Computed values

formula  symmetry  case  method  remark  A_iso(¹³⁹La) [MHz]  ¹³⁹La dipolar hyperfine term A_dip (A∥ = A_iso + 2A_dip) [MHz]
hexagonal La2O3  P-3m1  Al on La's site, charge -1, spin 1/2, about Cs symmetry, nucleus: La with 7 O at 2.41 to 2.94 Å, with the most spin, mean of 2 alike  r2SCAN on HSE06 geometries  hardly checked against measurements for such a metal; the cell is far too small for this state; the orbital term is left out, and may be large; the isotropic part lacks core polarization  25.4  8.52